Simulation summary

| formula | case | method | remark | E_VBM − E_vac for the upper half of the slab [eV] | E_LUMO − E_vac for the upper half of the slab [eV] |
|---|---|---|---|---|---|
| initially clean monoclinic WO3(001) with 5.5 × 10¹⁴ O atoms per cm² replaced, each by 2 F atoms | 1.08 nm² surface cell | HSE06//r²SCAN+rVV10 | a rebuilt layer, which a real surface needn't reach | -10.23 | -7.00 |
| initially bare rutile GeO2(110), after replacing 0.9 O per nm² by S | 1.07 nm² cell | r²SCAN+rVV10 | sensitive to the slab's thickness | -7.25 | -5.95 |
| β-Si3N4(10-10) (4.5 NH2/nm², 4.5 NH/nm²) after uptake of 1.5 HF/nm² | 1.32 nm² surface cell | HSE06//r²SCAN+rVV10 | - | -5.59 | -0.72 |
| originally bare (010) face of alpha-MoO3 after uptake of 0.8 HCl molecules per square nanometer | 1.29 nm² surface cell | HSE06//r²SCAN+rVV10 | the slab may be too thin | -9.16 | -6.37 |
| Cl-covered In0.5Ga0.5As(110) at a coverage of 5.5 Cl atoms/nm², starting from the clean surface | 1.46 nm² surface cell | r²SCAN+rVV10 | a rebuilt layer, which a real surface needn't reach; the alloy is an ordered stand-in; this method missed its lab check on level shifts | -6.74 | -5.41 |
| hydroxylated monoclinic ZrO2(001), with 7.5 bridging OH per nm², after replacing 5.6 OH per nm² by Br | 1.07 nm² surface cell | r²SCAN+rVV10 | - | -7.21 | -4.30 |
| previously bare (111) facet of bixbyite-phase In2O3 on which O atoms at an areal density of 3.4 nm⁻² have each been replaced with 2 F | 1.78 nm² surface cell | r²SCAN+rVV10 | - | -7.55 | -5.69 |
| Si(111) slab with Cl surface coverage of 15.6 atoms per square nanometre, built from the bare (2×2) surface with adatoms and rest atoms | 1.53 nm² surface cell | HSE06//r²SCAN+rVV10 | a rebuilt layer, which a real surface needn't reach; r2SCAN+rVV10 missed its lab check on level shifts | -6.59 | -4.76 |
| H-saturated 4H-SiC(000-1), where each top C atom holds one H | 0.98 nm² surface cell | HSE06//r²SCAN+rVV10 | on the hexagonally stacked one of this polytype's two terraces | -4.46 | -0.96 |
| H-covered GaN(10-10) at a coverage of 2.0 H atoms/nm², starting from the clean surface | 0.99 nm² surface cell | HSE06//r²SCAN+rVV10 | - | -6.28 | -3.38 |
| diamond(100)-(2×1) whose dimer atoms each carry one H, with 2.0 HF adsorbed per nm² | 1.01 nm² surface cell | r²SCAN+rVV10 | a rebuilt layer, which a real surface needn't reach; this method missed its lab check on level shifts | -5.15 | -0.71 |
| Ge(100) slab with HCl uptake of 0.8 molecules per square nanometre, built from the bare p(2×2) surface with buckled dimers | 1.28 nm² surface cell | HSE06//r²SCAN+rVV10 | r2SCAN+rVV10 missed its lab check on level shifts | -5.37 | -4.54 |
| S-substituted MgO(100) (0.7 O per nm² replaced, starting from the bare surface) | 1.41 nm² surface cell | r²SCAN+rVV10 | - | -5.48 | -1.24 |
| hexagonal La2O3(0001) + 5.8 HF/nm² (adsorbed on the bare surface) | 1.20 nm² surface cell | HSE06//r²SCAN+rVV10 | a rebuilt layer, which a real surface needn't reach | -4.93 | -0.84 |
| clean Si0.5Ge0.5(100)-p(2×2) with asymmetric dimers after uptake of 4.9 H/nm² | 1.23 nm² surface cell | HSE06//r²SCAN+rVV10 | one random arrangement of the alloy; r2SCAN+rVV10 missed its lab check on level shifts | -5.27 | -3.97 |
| amorphous HfO2 with 6.7 OH/nm² after adsorption of 1.7 HCl/nm² | 1.20 nm² surface cell | r²SCAN+rVV10 | a rebuilt layer, which a real surface needn't reach; one patch of a glass that a learned potential made | -6.63 | -2.19 |